Computed values

Q: What does r2SCAN give for HfO2 (P42/nmc)?
A: The linear strain along a (%) per 1% increase in volume is 0.24 and the relative change in cell parameter c (%) for a relative volume change of 1% is 0.51.

Q: What does r²SCAN+rVV10 give for CuBaAs (#194)?
A: The linear strain along a (%) per 1% increase in volume is 0.30 and the relative change in cell parameter c (%) for a relative volume change of 1% is 0.41.

Q: What does r²SCAN+rVV10 give for MnInAlSe4 (I-4)?
A: The mean vibrational wavenumber of the Mn sublattice is 163 cm-1, the mean vibrational wavenumber of the In sublattice is 125 cm-1, the mean vibrational wavenumber of the Al sublattice is 312 cm-1 and the mean vibrational wavenumber of the Se sublattice is 144 cm-1.

Task: estimate the r2SCAN result for β-niobium hemicarbide.
Answer: theoretical band-gap energy 0.00 eV
Experimentally, NbC0.5 (alloy, orthorhombic) has a band gap of 0 eV (a metal, no gap).

Q: What does r2SCAN give for ZnCa$_{3}$ON$_{2}$ (#123) (at 300 K)?
A: The κ$_{L}$ along a is 9.2 W/(m K), the lattice thermal conductivity along [010] is 9.2 W/(m K) and the lattice thermal conductivity along the c axis is 9.6 W/(m K).

Q: What does r²SCAN + SOC give for valence-band holes in BiSr$_{3}$As (#59) (remark: The undoped crystal's own electrons and holes change the coefficient by 10 μV/K or more up to 10¹⁹ per cm³ at 900 K, and the second set's often at heavier doping and lower temperature too. Those values hang on the gap, and on giving electrons and holes the same relaxation time. r2SCAN usually makes a gap too narrow. HSE06 gives these bands a gap of 0.89 eV)?
A: The maximum power factor divided by relaxation time at 300 K is 4.1 ×10¹⁰ W/(m K² s), the maximum power factor divided by relaxation time at 600 K is 9.5 ×10¹⁰ W/(m K² s) and the maximum power factor divided by relaxation time at 900 K is 15 ×10¹⁰ W/(m K² s).

Task: estimate the r²SCAN+U result for MoInO$_{4}$ (#164).
Answer: highest polar longitudinal optical phonon frequency 971 cm-1

Task: estimate the r2SCAN result for IrSnSrO$_{6}$ (#163).
Answer: rms displacement of O along c at 298 K 0.099 Å and u$_{rms}$,⊥c(O, 298 K) 0.091 Å

Task: estimate the r²SCAN + SOC result for holes in BiZnO3 (R3) (remark: The undoped crystal's own electrons and holes change the coefficient by 10 μV/K or more up to 10¹⁸ per cm³ at 600 K and up to 10¹⁹ at 900 K, and the second set's often at heavier doping and lower temperature too. Those values, of which some even have their sign reversed, hang on the gap, and on giving electrons and holes the same relaxation time. r2SCAN usually makes a gap too narrow. HSE06 gives these bands a gap of 1.46 eV).
Answer: Seebeck coefficient α for a doping density of 1e+18/cm³ at 300 K 715 μV/K, Seebeck coefficient α for a doping density of 1e+19/cm³ at 300 K 517 μV/K, Seebeck coefficient α for a doping density of 1e+20/cm³ at 300 K 319 μV/K and Seebeck coefficient α for a doping density of 1e+21/cm³ at 300 K 126 μV/K

Q: What does r2SCAN give for NbSrF$_{6}$ (#166)?
A: The Nb–F nearest-neighbor distance is 1.98 Å and the Sr–F nearest-neighbor distance is 2.41 Å.

Q: What does r²SCAN + SOC give for electrons in TlC3H2S (P-1)?
A: The Seebeck coefficient α for a doping density of 1e+18/cm³ at 900 K is -688 μV/K, the Seebeck coefficient α for a doping density of 1e+19/cm³ at 900 K is -490 μV/K, the Seebeck coefficient α for a doping density of 1e+20/cm³ at 900 K is -298 μV/K and the Seebeck coefficient α for a doping density of 1e+21/cm³ at 900 K is -126 μV/K.

Task: estimate the HSE06 + SOC result for holes in 2H-MoS2 (P63/mmc).
Answer: maximum power factor divided by relaxation time at 300 K 3.5 ×10¹⁰ W/(m K² s), maximum power factor divided by relaxation time at 600 K 10 ×10¹⁰ W/(m K² s) and maximum power factor divided by relaxation time at 900 K 20 ×10¹⁰ W/(m K² s)

Task: estimate the HSE06 result for NbCoO$_{4}$ (#12).
Answer: high-frequency dielectric constant ε$_{∞}$ 5.16, optical index n 2.27, refractive index anisotropy (Δn) 0.118, reflectance in the transparent region below the gap 0.151 and electronic part of the polarisability (α$_{el}$) 9.78 Å³ per formula unit

Task: estimate the r2SCAN result for Nb3Si2 (P4/mbm).
Answer: F$_{vib}$(50 K) 46 meV atom⁻¹, F$_{vib}$(100 K) 45 meV atom⁻¹, F$_{vib}$(200 K) 33 meV atom⁻¹, F$_{vib}$(298 K) 12 meV atom⁻¹, F$_{vib}$(600 K) -93 meV atom⁻¹ and F$_{vib}$(1000 K) -289 meV atom⁻¹

Q: What does r²SCAN and HSE06 give for CuNb$_{2}$O$_{6}$ (copper(II) niobate) (#2)?
A: The high-frequency dielectric constant ε$_{∞}$ is 4.45, the ionic dielectric constant is 10.6, the optical index n is 2.11, the refractive index anisotropy (Δn) is 0.256, the reflectance in the transparent region below the gap is 0.127 and the electronic part of the polarisability (α$_{el}$) is 14.3 Å³ per formula unit.

Q: What does r2SCAN give for AlPt$_{2}$ (#62)?
A: The mean vibrational wavenumber of the Pt sublattice is 109 cm-1 and the mean vibrational wavenumber of the Al sublattice is 279 cm-1.

Q: What does r²SCAN + SOC give for valence-band holes in MgS (magnesium monosulfide) (#160)?
A: The Seebeck coefficient α for a doping density of 1e+18/cm³ at 600 K is 723 μV/K, the Seebeck coefficient α for a doping density of 1e+19/cm³ at 600 K is 526 μV/K, the Seebeck coefficient α for a doping density of 1e+20/cm³ at 600 K is 334 μV/K and the Seebeck coefficient α for a doping density of 1e+21/cm³ at 600 K is 181 μV/K.

Task: estimate the r2SCAN result for MgBeSn2P4 (I-4).
Answer: dimensionless Fröhlich coupling strength for electrons 0.209, electron polaron binding energy 9.2 meV, conduction-band polaron mass 0.28 m_0, Fröhlich coupling constant α for holes 0.272, E$_{b}$ (hole polaron) 12 meV and hole effective mass including the polaron correction 0.44 m_0

Q: What does HSE06 + SOC give for electrons in the conduction band of ZrOTe (#129)?
A: The Seebeck coefficient α for a doping density of 1e+18/cm³ at 900 K is -430 μV/K, the Seebeck coefficient α for a doping density of 1e+19/cm³ at 900 K is -590 μV/K, the Seebeck coefficient α for a doping density of 1e+20/cm³ at 900 K is -399 μV/K and the Seebeck coefficient α for a doping density of 1e+21/cm³ at 900 K is -210 μV/K.

Task: estimate the r2SCAN result for Li9NS3 (Pm-3m).
Answer: average volume per atom 12.7 Å³ per atom

Task: estimate the r2SCAN result for orthorhombic Ni$_{2}$BaP$_{4}$.
Answer: phonon cutoff frequency 457 cm-1, ⟨ω$_{ph}$⟩ 240 cm-1, Debye temperature from the mean phonon frequency 460 K, width of the widest forbidden frequency range between phonon bands 11 cm-1, E$_{ZPE}$ 44.6 meV atom⁻¹ and specific heat at constant volume at 298 K 0.406 J/(g K)

Q: What does r2SCAN give for Pt$_{2}$TlSe$_{3}$ (#164)?
A: The mean vibrational wavenumber of the Tl sublattice is 52 cm-1, the mean vibrational wavenumber of the Pt sublattice is 123 cm-1 and the mean vibrational wavenumber of the Se sublattice is 175 cm-1.

Task: estimate the r²SCAN + SOC result for valence-band holes in KGeON (#29).
Answer: Seebeck coefficient α for a doping density of 1e+18/cm³ at 600 K 762 μV/K, Seebeck coefficient α for a doping density of 1e+19/cm³ at 600 K 564 μV/K, Seebeck coefficient α for a doping density of 1e+20/cm³ at 600 K 368 μV/K and Seebeck coefficient α for a doping density of 1e+21/cm³ at 600 K 183 μV/K

Q: What does r²SCAN+rVV10 give for botallackite (dicopper chloride trihydroxide) (at 300 K)?
A: The lattice thermal conductivity along [010] is 7.7 W/(m K).